Computed values

Q: What does PBEsol give for an Al-for-As substitution (site 2 of 3) in La$_{2}$Co$_{3}$CuAs$_{4}$ in #115 (Al doping level: 5%)?
A: The density of states within about 0.4 eV of the Fermi level is 0.643 states/eV per atom, the spin polarisation near the Fermi level is -16.70 %, the net spin moment of the cell is 3.005 μB and the largest spin moment on one atom is 0.642 μB.

Q: What does HSE06 give for a neutral vanadium vacancy defect (14-fold site) in V$_{8}$Ni in #139 (cell size N$_{atoms}$ = 27)?
A: The density of states within about 0.4 eV of the Fermi level is 0.773 states/eV per atom.

Task: estimate the r²SCAN result for neutral antisite Nb on the Co sublattice in Heusler NbCo$_{2}$Al (cell size N$_{atoms}$ = 32).
Answer: density of states within about 0.4 eV of the Fermi level 0.332 states/eV per atom, net spin moment of the cell 12 μB and largest spin moment on one atom 1.238 μB

Task: estimate the r2SCAN+SOC result for a Ge-for-Se substitution in palladium(II) selenide in #84 (1 of 16 replaced).
Answer: density of states within about 0.4 eV of the Fermi level 0.302 states/eV per atom

Task: estimate the r2SCAN+D3(BJ) result for S substituting for N in Mo3Pd2N in P4132 (1 in 4).
Answer: density of states within about 0.4 eV of the Fermi level 0.529 states/eV per atom

Q: What does r²SCAN give for Ca substituting for Mg in MgSc3Ni2 in P4/mmm (25% Ca)?
A: The density of states within about 0.4 eV of the Fermi level is 0.744 states/eV per atom.

Task: estimate the revTPSS result for a Cl-for-Se substitution (site 5 of 7) in Hf$_{3}$ZrSe$_{7}$Te in #156 (1 of 21 replaced).
Answer: density of states within about 0.4 eV of the Fermi level 0.263 states/eV per atom

Task: estimate the PBEsol result for Ta$_{2}$NbWCo$_{2}$ in #42.
Answer: density of states within about 0.4 eV of the Fermi level 0.910 states/eV per atom

Q: What does r2SCAN+rVV10 give for Mn substituting for Sc (14-fold site) in Mg5Sc3 in Cmmm (1 in 12)?
A: The density of states within about 0.4 eV of the Fermi level is 0.755 states/eV per atom, the spin polarisation near the Fermi level is -2.30 % and the largest spin moment on one atom is 4.383 μB.

Task: estimate the BLYP result for a Cl-for-P substitution in rock-salt indium phosphide in #225 (1 of 16 replaced).
Answer: density of states within about 0.4 eV of the Fermi level 0.459 states/eV per atom

Q: What does BEEF-vdW give for MgLa2Ni4Ge3 in P-4m2?
A: The density of states within about 0.4 eV of the Fermi level is 0.731 states/eV per atom.

Task: estimate the rVV10 result for an In-for-Pt substitution (site 3 of 3) in TiPt$_{3}$SSe$_{7}$ in #8 (1 of 6 replaced) (remark: doubtful: it relaxed to a cell whose proportions differ from the given one's by over 8%).
Answer: density of states within about 0.4 eV of the Fermi level 0.259 states/eV per atom

Q: What does r²SCAN give for S substituting for As in Cu2HfAs2 in P-3m1 (1 in 18)?
A: The density of states within about 0.4 eV of the Fermi level is 0.224 states/eV per atom.

Task: estimate the optB88-vdW+U result for Cr$_{6}$AlP in #200.
Answer: density of states within about 0.4 eV of the Fermi level 0.680 states/eV per atom

Q: What does N12 give for PVS4 in P-1?
A: The density of states within about 0.4 eV of the Fermi level is 0.395 states/eV per atom and the largest spin moment on one atom is 1.068 μB.

Q: What does HSE12 give for Pd$_{4}$AuIn$_{3}$ in #123?
A: The density of states within about 0.4 eV of the Fermi level is 0.283 states/eV per atom.

Task: estimate the PBEsol result for neutral antisite Mn on the Ga sublattice in Mn$_{2}$FeGa in #123 (cell size N$_{atoms}$ = 32) (remark: doubtful).
Answer: density of states within about 0.4 eV of the Fermi level 0.950 states/eV per atom, spin polarisation near the Fermi level 9.94 %, net spin moment of the cell 42.29 μB and largest spin moment on one atom 2.185 μB

Task: estimate the LDA result for CaMg$_{8}$Al$_{4}$ in #12.
Answer: density of states within about 0.4 eV of the Fermi level 0.379 states/eV per atom

Task: estimate the LDA result for TaCoNiAl in #216.
Answer: density of states within about 0.4 eV of the Fermi level 0.879 states/eV per atom

Task: estimate the HSE06 result for a neutral Ge-on-Ti antisite in TiNi6Ge in P4/mmm (32-atom cell).
Answer: density of states within about 0.4 eV of the Fermi level 0.303 states/eV per atom

Q: What does r2SCAN+rVV10 give for the neutral H interstitial in Co$_{5}$Se$_{8}$ in #119 (cell size N$_{atoms}$ = 26)?
A: The density of states within about 0.4 eV of the Fermi level is 0.489 states/eV per atom.

Task: estimate the vdW-DF2 result for Zr$_{2}$Ir$_{3}$PtSi$_{4}$ in #115.
Answer: density of states within about 0.4 eV of the Fermi level 0.406 states/eV per atom

Task: estimate the rev-vdW-DF2 result for a Pd-for-Ru substitution in RuAl$_{5}$ in #140 (1 of 8 replaced).
Answer: density of states within about 0.4 eV of the Fermi level 0.420 states/eV per atom

Q: What does PBEsol give for HfZr7N8 in P-6m2?
A: The density of states within about 0.4 eV of the Fermi level is 0.265 states/eV per atom.

Task: estimate the rev-vdW-DF2 result for neutral antisite Co on the Ni sublattice (site 3 of 3) in RuCo$_{2}$Ni$_{3}$Al$_{6}$ in #107 (cell size N$_{atoms}$ = 24).
Answer: density of states within about 0.4 eV of the Fermi level 0.507 states/eV per atom, spin polarisation near the Fermi level 2.65 %, net spin moment of the cell 1.444 μB and largest spin moment on one atom 0.308 μB

Task: estimate the AM05 result for Y substituting for Ca in CaMgAl4 in F-43m (1 in 8) (remark: doubtful).
Answer: density of states within about 0.4 eV of the Fermi level 0.554 states/eV per atom

Q: What does rVV10 give for a neutral Se vacancy (site 6 of 10) in Nb4WSe10 in Cm (45-atom cell) (remark: doubtful: it relaxed to a cell whose proportions differ from the given one's by over 8%)?
A: The density of states within about 0.4 eV of the Fermi level is 0.621 states/eV per atom.

Task: estimate the HSEsol result for Se substituting for N in Zr2InN in P63/mmc (1 in 8).
Answer: density of states within about 0.4 eV of the Fermi level 0.340 states/eV per atom

Task: estimate the HSE06 result for a Fe-for-Mo substitution in Nb$_{3}$Mo$_{2}$ in #139 (1 of 10 replaced).
Answer: density of states within about 0.4 eV of the Fermi level 0.587 states/eV per atom

Q: What does PBEsol give for a substitutional Mn atom in fcc copper (Mn doping level: 6.25%)?
A: The density of states within about 0.4 eV of the Fermi level is 0.376 states/eV per atom, the spin polarisation near the Fermi level is -21.83 %, the net spin moment of the cell is 3.942 μB and the largest spin moment on one atom is 3.525 μB.

Q: What does HISS give for a Cr-for-Fe substitution in MnFe$_{2}$Pt$_{2}$Ni$_{5}$ in #12 (1 of 6 replaced) (remark: doubtful: the cells may be in different spin or electronic states, so their differences needn't come from the stated change)?
A: The density of states within about 0.4 eV of the Fermi level is 0.241 states/eV per atom, the spin polarisation near the Fermi level is -22.89 %, the net spin moment of the cell is 47.84 μB and the largest spin moment on one atom is 4.057 μB.

Q: What does PBEsol give for Ta$_{3}$Nb$_{2}$W$_{5}$ in #10?
A: The density of states within about 0.4 eV of the Fermi level is 0.751 states/eV per atom.